* SrMgAg$_{5}$ [I$\bar{4}$m2]: HSE06 density of states within about 0.2 eV of the Fermi level 0.362 states/eV per atom, shear modulus (Hill average) 19.30 GPa, Young's modulus (Hill average) 51.97 GPa, elastic constant C11 78.63 GPa, elastic constant C12 57.70 GPa, elastic constant C13 32.94 GPa
* Bi2MgSn [No. 123], lattice parameters set to CdSnBi2 values: HSE06 calculated band gap 0.00 eV
* hexagonal gadolinium(III) oxide, under +1.8% shear between [11$\bar{2}$0] and [1$\bar{1}$00]: HSE06 largest spin moment on one atom 6.844 μB
* As$_{2}$SeO$_{6}$ [Ccce]: TASK calculated smallest direct gap 2.124 eV
* hexagonal diplatinum silicide, under +2.25% shear between [0001] and [1$\bar{1}$00]: SCAN+rVV10 density of states within about 0.2 eV of the Fermi level 0.199 states/eV per atom
* Fe$_{2}$Pd$_{2}$Ni$_{3}$ [C2/m], +1.6% (001) biaxial strain: PBEsol longest distance from Fe to its first shell of neighbours 2.688 Å, strain normal to the (001) plane -1.650 %
* CsAuHgSe$_{2}$ [Cmme], in the CsAuHgS$_{2}$ lattice: GW (G0W0 from HSE06) calculated band gap 2.42 eV
* InCdSb [R3m]: PET-OMAD-S (machine-learned potential) (remark: without LO-TO splitting) highest zone-center phonon 129 cm⁻¹